## Ga4Al4NP7 (P1), Cd substituting for Ga (site 1 of 4), 1 in 8
r²SCAN results
remark: doubtful: the moment doesn't fit the electron count, so bands are partly filled on this k-mesh
net spin magnetization integrated over the cell: 0.556 μ_B
largest local spin magnetic moment μ_spin: 0.123 μ_B

## tetragonal H₄NI (P4/nmm), S_I, substituted fraction x = 1/8
r2SCAN+rVV10 results
net spin magnetization integrated over the cell: 1 μ_B
largest local spin magnetic moment μ_spin: 0.506 μ_B